Computed values

According to MS2, Ca2InAgTe4 (P2/m) (remark: doubtful: it includes the strain energy of another functional's geometry) has a ΔH_f of -0.83 eV/atom.
At the HSE level, CoPtNi4 (Pm) (remark: doubtful: it includes the strain energy of another functional's geometry) shows a ΔH_f of -0.20 eV/atom.
According to WC, K6O2ClBr (Cmmm) (remark: doubtful: it includes the strain energy of another functional's geometry) has a ΔH_f of -1.55 eV/atom.
At the r²SCAN level, SbIn3S6 (P2_1/m) shows a ΔH_f of -0.62 eV/atom.